Calculated properties

Task: estimate the ωB97M-V/SMD//B3LYP-D4 with 12 explicit outer waters and a learned potential's vibrations result for the aqueous conversion of [Y(NO3)(OH)(H2O)5]⁺ (dodecahedral, singlet, ligand bound by 2 O) to [Y(NO3)(OH)(H2O)6]⁺ (dodecahedral, singlet, ligand bound by 1 O) (balanced by liquid water; ligand, in any protonation state: nitrate) (remark: not checked against measurements; unsure by about 10 kJ/mol).
Answer: ΔG°(25 °C) 0.0 kJ mol⁻¹

Q: What does r²SCAN give for mode I cleavage on (101) in vanadium trialuminide (space group I4/mmm) (D022 structure, cut between atomic planes 0.85 Å apart, with Al outermost on both sides) (remark: r2SCAN probably overstates the clean faces' magnetism)?
A: The rigid decohesion energy at an opening of 1.4 Å is 2.915 J/m2, the rigid decohesion energy at an opening of 1.9 Å is 3.484 J/m2, the rigid decohesion energy at an opening of 2.6 Å is 3.894 J/m2, the rigid decohesion energy at an opening of 3.6 Å is 4.157 J/m2 and the unrelaxed W<sub>sep</sub> at large separation is 4.285 J/m2.